{"formula": "β-copper divanadate", "case": "300 K", "xc": "DFT-r2SCAN", "κ_ph [W m⁻¹ K⁻¹]": 2.7, "k_L (no isotope scattering) [W m⁻¹ K⁻¹]": 2.7, "phonon thermal conductivity for a grain size of 100 nm [W m⁻¹ K⁻¹]": 2.3, "lattice thermal diffusivity [mm²/s]": 1.2, "anharmonic linewidth/frequency (heat-capacity-weighted, %)": 3.0}
{"formula": "BaCo(SO₄)₂", "sg": "P1̄, #2", "case": "300 K", "xc": "r2SCAN+U", "κ_ph [W m⁻¹ K⁻¹]": 1.5, "k_L (no isotope scattering) [W m⁻¹ K⁻¹]": 1.5, "phonon thermal conductivity for a grain size of 100 nm [W m⁻¹ K⁻¹]": 1.3, "lattice thermal diffusivity [mm²/s]": 0.74, "anharmonic linewidth/frequency (heat-capacity-weighted, %)": 4.7}